DFT results

Formula & Space group & Functional & Calculated E_gap [eV] \\
\hline
Br1 F1 Ge1 & Pnma & HSE06 & 4.07 \\